DFT results

| formula | space group | system | theory | remark | formation energy per atom [eV atom⁻¹] |
|---|---|---|---|---|---|
| Ta5Mn | Cmmm | - | r2SCAN | - | 0.0 |
| Li2Au2SeS | C2/m, #12 | 2/2 superlattice | rSCAN | doubtful: it includes the strain energy of another functional's geometry | -0.7 |